Compound & Case & Method & Remark & Initial-state Ga 1s core-level binding energy shift relative to the Ga average in the defect-free film [eV] & Initial-state Ga 1s core-level binding energy shift relative to the same atom in the defect-free structure [eV] \\
\hline
amorphous GaZnO_x (Ga/Zn = 1/1) & Ga atom (bonded to 4 O; 3.87 Å from the defect) at interstitial H (charge -1; as H on metal; nearest metals Zn at 1.7 Å, Zn at 1.7 Å, Ga at 3.1 Å, Ga at 3.2 Å and Ga at 3.4 Å) & r2SCAN & not checked against measurements; a learned potential made the glass; usually not the lowest form at this charge; without the cell's charged background, about 0.2 eV higher per unit of positive charge; with the core hole its sign may differ & -0.41 & -0.20 \\
amorphous Ga2O3 & Ga atom (bonded to 4 O; 3.63 Å from the defect) at an O vacancy holding one H (charge -1; as H on metal; the missing O was bonded to 3 Ga; nearest metals Ga at 1.5 Å, Ga at 1.8 Å, Ga at 2.2 Å, Ga at 3.3 Å and Ga at 3.4 Å) & r2SCAN & not checked against measurements; a learned potential made the glass; metals trap two of the electrons; without the cell's charged background, about 0.2 eV higher per unit of positive charge; with the core hole its sign may differ & 0.29 & -0.12 \\